Relaxed structures from a DFT study of interstitial H near the interface of Hf0.5Zr0.5O2/SiO2 on Si(001)

They can include metastable forms and reference structures, such as a clean host or a free molecule. Learned potentials proposed many of the starting structures, and made any amorphous part.

A periodic cell (H9Hf34O260Si244Zr32, charge -1), relaxed in HSE06:
579
Lattice="10.8885 10.8885 0 -10.8885 10.8885 0 1.0861 -0.355 38.0228" pbc="T T T"
O -2.557 8.106 0.226
O -8.025 13.608 0.176
O 2.864 13.606 0.172
O -2.557 18.996 0.227
Si -1.416 9.261 0.269
Si -6.85 14.734 0.3
Si 4.038 14.733 0.297
Si -1.415 20.15 0.269
Si 1.603 1.721 0.43
Si 2.016 7.049 0.376
Si -6.77 9.387 0.441
Si 4.118 9.386 0.44
Si 1.603 12.608 0.426
Si 2.017 17.938 0.378
Si -3.676 6.966 0.506
Si -3.674 17.855 0.506
Si -1.703 3.567 0.629
Si -3.375 12.679 0.584
Si 7.513 12.678 0.585
Si -1.702 14.455 0.628
Si 0.254 8.141 1.552
Si -8.051 10.938 1.634
Si 2.837 10.937 1.633
Si 0.254 19.03 1.552
Si 3.032 5.456 1.725
Si -2.399 10.898 1.721
Si 8.49 10.898 1.722
Si -5.208 13.663 1.671
Si 5.68 13.663 1.671
Si 3.033 16.344 1.724
Si -2.57 5.379 1.813
Si -5.244 8.186 1.758
Si 5.645 8.185 1.758
Si -2.569 16.267 1.812
Si 0.109 2.754 1.867
Si 0.11 13.642 1.863
Si -1.092 6.788 3.003
Si -9.352 9.526 3.006
Si 1.536 9.526 3.006
Si -6.608 12.262 2.989
Si 4.28 12.261 2.989
Si -1.091 17.676 3.002
Si 1.567 4.152 3.076
Si -6.54 6.794 3.133
Si 4.348 6.794 3.134
Si -3.845 9.565 3.055
Si 7.043 9.565 3.055
Si 1.568 15.039 3.074
Si -1.099 1.285 3.201
Si -3.957 4.101 3.168
Si -1.098 12.173 3.198
Si -3.956 14.99 3.167
Si -2.534 2.7 4.445
Si 0.22 5.482 4.447
Si -7.969 8.183 4.392
Si -2.475 8.158 4.377
Si 2.918 8.184 4.393
Si -5.25 10.908 4.391
Si 5.638 10.908 4.391
Si -7.953 13.622 4.385
Si -2.532 13.588 4.442
Si 2.935 13.622 4.385
Si 0.221 16.369 4.446
Si -2.474 19.045 4.376
Si -5.24 5.461 4.543
Si -10.625 10.828 4.502
Si 0.263 10.828 4.501
Si -5.24 16.349 4.543
Si -1.149 4.084 5.778
Si 4.259 4.074 5.809
Si -3.824 6.829 5.808
Si 1.575 6.838 5.786
Si -6.595 9.536 5.765
Si -1.145 9.49 5.801
Si 4.292 9.536 5.766
Si -3.898 12.244 5.785
Si 6.988 12.244 5.787
Si -9.275 12.252 5.791
Si 1.612 12.253 5.791
Si -1.148 14.971 5.777
Si 4.257 14.963 5.809
Si -3.823 17.716 5.808
Si 1.576 17.725 5.785
Si -1.145 20.377 5.801
Si 0.221 2.72 7.135
Si 2.916 5.465 7.141
Si -5.22 8.184 7.142
Si 5.669 8.183 7.141
Si -2.519 10.877 7.119
Si 8.37 10.876 7.118
Si -5.243 13.609 7.143
Si 0.22 13.608 7.137
Si 5.642 13.61 7.146
Si 2.916 16.353 7.142
Si -2.49 5.441 7.168
Si 0.212 8.151 7.17
Si -7.928 10.899 7.163
Si 2.958 10.899 7.164
Si -2.489 16.328 7.167
Si 0.214 19.037 7.169
Si -1.165 1.353 8.476
Si -3.883 4.075 8.501
Si 1.568 4.106 8.494
Si -6.587 6.802 8.494
Si -1.139 6.799 8.541
Si 4.303 6.802 8.494
Si -9.309 9.52 8.498
Si -3.854 9.537 8.509
Si 1.577 9.522 8.501
Si 7.034 9.537 8.506
Si -1.167 12.243 8.479
Si -6.564 12.258 8.527
Si 4.317 12.261 8.529
Si -3.882 14.963 8.5
Si 1.566 14.995 8.496
Si -1.137 17.684 8.54
Si 2.965 2.777 9.838
Si 0.173 10.86 9.832
Si 11.066 10.858 9.827
Si 2.956 13.665 9.846
Si -5.235 5.438 9.866
Si 0.216 5.434 9.889
Si 5.655 5.438 9.865
Si -7.93 8.173 9.861
Si -2.517 8.165 9.887
Si 2.959 8.174 9.859
Si 8.373 8.164 9.88
Si -5.187 10.903 9.876
Si 5.699 10.906 9.871
Si -2.536 13.588 9.858
Si 8.356 13.587 9.855
Si 0.215 16.32 9.893
Si 1.577 1.367 11.067
Si 1.561 12.26 11.079
Si -1.197 4.075 11.198
Si -3.895 6.801 11.229
Si 1.594 6.813 11.217
Si 6.994 6.805 11.225
Si -6.525 9.522 11.202
Si 4.36 9.528 11.199
Si -1.203 14.964 11.203
Si 1.594 17.701 11.22
Si 4.326 4.097 11.276
Si -1.177 9.53 11.269
Si 9.716 9.525 11.26
Si -3.856 12.24 11.294
Si 7.033 12.241 11.286
Si 4.323 14.987 11.277
Si 0.192 2.645 12.42
Si -7.913 10.963 12.404
Si 2.971 10.966 12.403
Si 0.168 13.53 12.441
Si -2.549 5.442 12.584
Si 2.975 5.512 12.607
Si -5.204 8.167 12.64
Si 0.228 8.162 12.577
Si 5.689 8.176 12.632
Si -2.551 16.338 12.587
Si 2.973 16.401 12.612
Si 0.227 19.051 12.58
Si -2.554 10.841 12.703
Si 8.34 10.838 12.686
Si -5.205 13.611 12.669
Si 5.688 13.614 12.663
Si 1.544 4.033 13.701
Si -9.208 9.591 13.744
Si 1.673 9.595 13.745
Si 1.528 14.928 13.699
Si -1.151 6.803 13.922
Si -6.604 12.19 13.933
Si -1.107 12.201 13.943
Si 4.283 12.201 13.923
Si 9.808 12.193 13.898
Si -1.154 17.697 13.931
Si 4.26 6.923 14.049
Si -3.876 15 14.048
Si -6.628 6.911 14.065
Si 7.016 9.474 14.144
Si 7.019 14.992 14.05
Si -3.881 9.468 14.152
Si 2.628 2.511 15.071
Si 0.053 5.165 15.056
Si 2.622 13.408 15.057
Si 0.046 16.058 15.068
Si 0.569 0.173 15.155
Si -2.137 2.927 15.178
Si -7.604 8.77 15.23
Si 3.297 8.785 15.217
Si -5.783 10.392 15.239
Si 5.113 10.406 15.22
Si 0.567 11.065 15.164
Si -2.166 13.841 15.221
Si -5.026 5.76 15.341
Si 5.852 5.77 15.327
Si -2.633 7.839 15.459
Si 8.248 7.843 15.466
O 1.564 1.389 15.587
O -1.034 4.059 15.643
O 1.567 12.28 15.582
O -1.044 14.961 15.666
O -3.804 6.753 15.756
O 7.069 6.763 15.762
H 0.843 5.789 16.138
H 0.836 16.681 16.15
O 3.044 3.314 16.416
O 3.03 14.227 16.395
O 8.259 12.994 16.502
O 0.343 10.255 16.571
H -5.498 10.827 16.634
H 5.394 10.831 16.621
O -2.706 13.083 16.563
O 0.321 21.14 16.556
O 5.106 5.437 16.734
O 2.538 8.692 16.696
O 2.489 19.551 16.686
O 5.135 16.316 16.756
O -1.944 8.108 16.928
O -1.972 18.998 16.946
Si 1.316 9.373 17.544
Si 1.295 20.27 17.543
O 6.445 14.333 17.681
Si 2.578 14.274 17.949
O -4.407 14.485 17.877
Si 2.572 3.392 17.965
O -0.845 5.923 17.954
Si 7.855 13.578 17.959
O -0.835 16.841 17.995
O 1.049 3.991 18.064
Si 5.305 4.672 18.138
Si -3.029 13.65 18.051
O 1.075 14.909 18.093
Si 5.343 15.447 18.097
Si -1.067 7.511 18.17
O 0.381 8.229 18.186
Si -1.098 18.425 18.203
O 0.337 19.166 18.228
O -1.711 3.513 18.449
O 2.615 12.783 18.54
O -1.661 14.419 18.5
O 3.816 4.222 18.626
Si -0.413 4.502 18.623
O -8.252 12.814 18.604
O 3.849 15.047 18.617
O -8.915 10.29 18.688
O 1.956 10.265 18.729
Si -0.38 15.426 18.66
O 7.436 12.439 18.998
O -3.441 12.502 19.076
O -4.816 5.3 19.317
O 5.923 5.589 19.318
H -5.384 7.911 19.274
Si 2.035 11.67 19.54
O -1.812 7.765 19.603
Si -8.856 11.665 19.551
O -1.885 18.663 19.624
O 0.512 1.242 19.895
O 0.53 12.164 19.911
O 6.618 10.128 19.996
O -4.299 10.234 20.119
O -0.208 4.737 20.194
O -0.169 15.667 20.232
Si 7.496 11.476 20.285
Si -3.396 11.539 20.371
O -1.804 11.208 20.526
O 9.082 11.162 20.477
Si -4.518 16.136 20.841
Si -4.507 5.047 20.874
Hf -4.981 8.573 20.919
O -8.025 11.51 20.91
O 2.912 11.549 20.882
Si -0.529 1.028 21.087
Si -0.517 11.959 21.102
O -3.071 15.488 21.108
O -3.06 4.445 21.213
Si -1.723 7.99 21.211
Si -1.679 18.925 21.221
Hf 5.992 8.847 21.34
O -4.595 6.529 21.527
O 6.37 6.727 21.52
O 5.252 14.942 21.508
O -5.616 15.121 21.493
O -0.462 19.836 21.55
O 3.234 5.817 21.705
O -0.621 8.991 21.694
O 7.041 12.144 21.67
O 3.366 16.718 21.73
O -3.822 12.234 21.752
O -0.842 2.422 21.917
Zr -1.147 4.479 21.856
O 4.138 8.286 21.903
O -3.153 8.469 21.875
O -0.851 13.349 21.938
Zr -1.174 15.409 21.852
O -6.648 8.341 22.041
O 7.877 8.632 22.038
O -1.563 6.589 22.065
O -1.568 17.525 22.089
O 2.871 3.194 22.228
O 1.541 7.768 22.162
O 2.795 14.112 22.233
O 1.639 18.647 22.166
Si 3.88 4.434 22.255
Si 3.89 15.282 22.27
Si 3.004 7.25 22.402
O 0.156 11.218 22.377
O 10.978 11.165 22.38
Si 3.09 18.134 22.447
O 5.429 10.294 22.629
O -5.888 10.701 22.733
Hf -7.654 11.935 22.81
Hf 3.098 11.984 22.804
Zr 0.706 20.141 23.148
O 0.41 4.819 23.189
Zr 0.666 9.272 23.161
O 0.388 15.732 23.198
Zr -3.337 6.671 23.324
O 2.579 10.024 23.306
Zr 7.589 6.705 23.372
O -8.353 10.023 23.41
Hf 6.574 11.791 23.57
Hf -4.427 11.856 23.594
O 4.855 12.84 23.612
O 1.598 1.838 23.774
O 1.571 12.754 23.793
O -6.016 13.074 23.755
O 3.811 4.709 23.899
O -4.422 5.039 23.889
O 3.841 15.503 23.924
O -4.424 15.982 23.867
Hf -0.43 1.571 23.977
O -2.028 4.898 23.974
Hf -0.477 12.492 23.995
O 8.41 12.898 24.043
O -2.04 15.828 23.977
O 3.323 7.287 24.077
O -4.992 7.622 24.142
O 5.87 7.673 24.086
Zr -6.392 9.275 24.128
O -2.483 12.966 24.084
O 3.363 18.111 24.107
Hf 1.857 3.833 24.213
Zr 4.419 9.259 24.174
Hf 1.835 14.763 24.236
O 0.568 7.871 24.709
O 0.589 18.741 24.701
Zr -0.469 6.05 24.771
O -2.178 7.465 24.812
O -4.573 10.18 24.848
O -0.274 10.683 24.796
O 10.621 10.664 24.806
Zr -0.462 16.951 24.799
O -2.161 18.386 24.846
O 6.231 10.21 24.948
Hf 5.034 5.991 25.032
O 3.697 11.244 25.136
Zr 7.522 14.54 25.075
Zr -3.386 14.567 25.066
Hf 5.046 16.851 25.055
O -7.133 11.308 25.187
O 0.104 3.106 25.31
O 0.1 14.007 25.321
O 1.374 5.524 25.502
O 1.386 16.409 25.516
O -4.321 12.599 25.63
O 6.563 12.621 25.564
Zr 4.529 13.131 25.765
Zr -6.354 13.17 25.865
O 2.688 3.074 25.974
O -7.189 8.826 26.042
O 2.695 13.934 25.964
O 5.587 14.944 26.01
O -5.293 14.993 25.985
Hf 2.135 7.353 26.054
O 3.697 8.806 26.087
Hf 2.166 18.256 26.051
O -4.19 6.303 26.404
O 6.701 6.323 26.385
O 3.752 6.089 26.564
O -2.269 9.775 26.582
O 8.621 9.787 26.603
O 3.762 16.975 26.582
O -1.115 6.032 26.654
O -1.112 16.915 26.672
Hf -2.592 7.608 26.816
Hf -0.363 10.47 26.837
Hf 10.539 10.477 26.84
Zr -4.061 10.687 26.766
Zr 6.827 10.669 26.814
O 1.461 0.815 26.938
Hf 8.299 7.614 26.851
O 1.262 9.153 26.932
O 1.457 11.698 26.933
O 1.266 20.038 26.931
O -2.904 3.777 26.984
Zr -7.855 10.504 26.954
Zr 3.02 10.506 26.974
O -2.908 14.666 26.975
O -0.951 1.501 27.132
O -0.95 12.386 27.122
Hf 0.917 2.753 27.2
Hf 0.922 13.638 27.217
O 4.702 11.826 27.402
O -6.156 11.771 27.454
O 6.519 8.834 27.631
O -4.395 8.86 27.614
Zr -4.404 15.831 27.936
Zr -4.394 4.954 27.961
O 1.882 6.901 28.108
O -0.929 7.948 28.097
O 1.901 17.803 28.107
O -0.931 18.829 28.118
O -3.598 12.019 28.248
O 7.265 12.064 28.236
O -0.505 3.952 28.271
O -0.51 14.833 28.276
O 2.23 3.791 28.403
O 2.234 14.692 28.399
Zr 3.331 5.5 28.543
Hf -2.028 13.416 28.451
Hf 8.871 13.426 28.461
O -5.977 14.515 28.451
O 4.901 14.585 28.54
O -2.866 6.198 28.615
Zr 3.349 16.403 28.561
O -2.876 17.08 28.614
Hf -0.938 5.897 28.806
Hf -0.944 16.776 28.824
O -5.689 6.439 28.924
O 5.19 6.41 28.914
O -8.104 9.716 28.946
O -0.279 10.359 28.935
O 10.617 10.351 28.939
Zr 0.81 8.541 29.048
O 2.761 9.722 28.955
Zr 0.825 19.424 29.046
Zr -5.28 12.753 29.271
Zr 5.598 12.805 29.262
O 0.918 12.779 29.446
O 0.905 1.89 29.463
Hf 5.769 8.342 29.456
Hf -5.117 8.375 29.451
O -3.608 14.361 29.482
O 7.289 14.374 29.49
O 5.395 10.472 29.697
O -5.482 10.498 29.761
O -7.16 12.406 29.977
O 3.735 12.407 29.972
O 0.17 6.96 30.195
O 0.18 17.844 30.198
Hf 2.357 2.979 30.282
O -1.638 12.784 30.343
O 9.241 12.774 30.349
Hf 2.361 13.876 30.277
O 2.918 5.112 30.445
O -3.515 8.242 30.455
O 7.37 8.23 30.462
O 2.901 16.009 30.454
Hf -7.297 10.376 30.597
Hf 3.608 10.376 30.588
Zr -0.008 11.4 30.655
Zr 10.88 11.393 30.658
O -1.345 4.667 30.841
O -1.346 15.563 30.841
O -6.473 8.493 30.978
O 4.422 8.491 30.978
O 0.892 9.38 30.968
O 0.916 20.266 30.967
O -5.047 13.409 31.34
O 5.847 13.403 31.338
Zr 7.919 14.149 31.486
Zr -2.977 14.152 31.477
O 1.967 0.867 31.698
O 1.063 3.713 31.736
O 1.968 11.756 31.688
O 1.061 14.595 31.732
Si -3.173 8.441 32.016
Si 7.719 8.439 32.02
Si -0.305 4.516 32.052
O 3.508 14.285 32.148
Si -0.304 15.402 32.051
O 3.503 3.395 32.155
O -3.801 4.957 32.184
Hf 0.272 7.881 32.215
O -3.801 15.85 32.18
Hf 0.281 18.768 32.213
O 2.404 7.233 32.34
O -1.714 7.884 32.278
O 2.405 18.119 32.347
O -1.707 18.776 32.275
O -3.415 9.986 32.401
O 7.473 9.985 32.396
O -1.003 11.026 32.374
O 9.886 11.019 32.379
Zr 2.516 5.203 32.541
Zr 2.516 16.09 32.546
Si -6.061 13.506 32.609
Si 4.83 13.504 32.605
O 0.344 5.835 32.703
O -3.071 12.627 32.726
O 7.818 12.624 32.735
O 0.347 16.72 32.704
O -7.659 9.86 32.788
O 3.23 9.86 32.777
O -4.366 7.625 32.852
O 6.528 7.626 32.86
Hf -6.815 7.975 33.028
Hf 4.07 7.975 33.031
Si -2.474 11.165 33.014
Si 8.415 11.161 33.018
O -6.626 12.033 33.009
O 4.263 12.03 32.998
O 4.756 5.985 33.051
Si -8.13 11.38 33.085
Si 2.757 11.38 33.075
O 4.754 16.87 33.051
O -1.086 3.607 33.181
Si -4.491 5.976 33.191
Si 6.4 5.977 33.193
O -1.086 14.496 33.181
O -5.46 14.223 33.948
O 5.429 14.219 33.945
O 0.304 8.723 34.019
O 0.307 19.61 34.018
O 1.935 0.793 34.408
O 1.936 11.681 34.399
O 2.45 5.246 34.502
O 2.451 16.132 34.507
O -3.684 5.869 34.607
O -2.626 10.979 34.638
O 8.261 10.972 34.64
O -3.681 16.753 34.607
Si -0.882 3.449 34.832
Si -0.881 14.338 34.831
O 3.43 7.659 34.901
O 3.436 18.545 34.901
O 0.639 2.894 35.195
O 0.639 13.779 35.192
O -1.608 18.358 35.35
O 3.494 2.545 35.445
O -1.247 4.915 35.397
O -1.611 7.47 35.351
O -2.071 13.405 35.359
O 3.495 13.429 35.441
O 8.819 13.4 35.359
O -1.241 15.805 35.397
Si 1.969 1.955 35.544
Si 2.465 6.497 35.523
Si -0.12 8.151 35.451
Si 1.97 12.84 35.539
Si -5.771 13.697 35.47
Si 5.118 13.693 35.468
Si 2.469 17.386 35.524
Si -0.117 19.039 35.451
Si -2.39 6.07 35.573
O -4.673 12.484 35.615
O 6.216 12.481 35.614
Si -2.386 16.958 35.573
Si 7.825 12.148 35.653
Si -3.064 12.152 35.653
O 0.959 7.01 35.829
O 0.963 17.901 35.831
O -0.077 9.228 36.701
O -5.447 14.693 36.724
O 5.442 14.69 36.721
O -0.076 20.117 36.7
O 1.886 1.256 37.006
O 2.893 5.923 36.986
O 1.888 12.141 37.001
O 2.895 16.811 36.988
O -3.013 6.008 37.073
O -3.01 16.896 37.073
O -2.73 11.694 37.157
O 8.157 11.692 37.158
H -0.137 3.638 37.324
H -5.037 9.606 37.255
H 5.851 9.604 37.254
H -0.136 14.526 37.322
O -6.77 7.904 37.995
O 4.118 7.903 37.993
